First-principles data

We ran transition-state theory on optB88-vdW//r²SCAN+rVV10 (no better than guessing on published processes) on the initial uptake of tetrakis(dimethylamido)hafnium with no inhibitor on bare W(110) versus amorphous InGaZnO4 with 6.9 OH per nm² (precursor at 10 Pa) (remark: r2SCAN+rVV10 missed its lab check on sticking probabilities; first steps on ideal surfaces, not a film's selectivity; one patch of a glass that a learned potential made; the slab has a lower form; this approach missed its lab check on selectivity; uptake on InGaZnO4 may be too high; uptake on W(110) may be too high) and found that its log10 of the relative uptake rate on W(110) versus InGaZnO4 at 150 °C is 0.0, its log10 of the relative uptake rate on W(110) versus InGaZnO4 at 250 °C is 0.0 and its log10 of the relative uptake rate on W(110) versus InGaZnO4 at 350 °C is 0.0.